formula  symmetry  system  theory  remark  surface energy [J/m2]
monoclinic Mo6TaTi2(1 0 0) surface  C2/m, #12  7.7 Å thick  HISS  doubtful: it includes the strain energy of another functional's geometry  3.2
orthorhombic Zn2Ag5Ba(0 1 0) surface  Immm, #71  7.6 Å thick  PET-OMat-S (machine-learned potential)  -  0.6
Sr3CaZn2  P4/mmm  (110) surface, 8.2 Å film  HSE12s  doubtful: it includes the strain energy of another functional's geometry  0.5
orthorhombic ZnCd2SeTe2(0 1 0) surface  Cmc2_1, #36  11.4 Å thick  HSE  -  0.2